Calculated properties

SG4 run on BaAu (space group P63/mmc) finished: elastic constant C13 = 22.56 GPa, elastic constant C33 = 91.25 GPa, elastic constant C44 = 14.13 GPa, Poisson's ratio (Hill average) = 0.318, longitudinal speed of sound in a polycrystal = 2.680 km/s, transverse speed of sound in a polycrystal = 1.384 km/s